{"formula": "amorphous InGaZnO4 (cooled at 3 K/ps)", "case": "O atom (bonded to 1 Ga and 2 Zn; 3.42 Å from the defect) at interstitial H (charge +1; as a hydroxyl; nearest metals Zn at 2.3 Å, Ga at 2.4 Å, In at 2.5 Å, In at 2.8 Å and Zn at 3.0 Å)", "xc": "HSE06 on r2SCAN geometries", "remark": "such values missed their lab check; a learned potential made the glass; includes a lasting rearrangement of the glass", "C_Q (e²qQ/h) of ¹⁷O [MHz]": 3.49}